| Crystal | Case | Functional | Remark | Core-level Ga 2p binding-energy shift (relative to its element's mean in the defect-free film) [eV] |
|---|---|---|---|---|
| a-InGaZnO4 at a low density of 4.75 g/cm³ | Ga atom (neighbours O at 1.83, 1.92, 1.92 and 2.06 Å; H at 1.71 Å; nearest metal Zn at 2.89 Å; 1.71 Å from the defect) at interstitial H (charge -1; as H on metal; nearest metals Ga at 1.7 Å, In at 2.0 Å, In at 2.4 Å, In at 3.2 Å and Ga at 3.4 Å) | HSE06 ΔSCF on r2SCAN geometries | not checked against measurements; a learned potential made the glass; usually not the lowest form at this charge; without the cell's charged background, about 0.2 eV higher per unit of positive charge | -0.32 |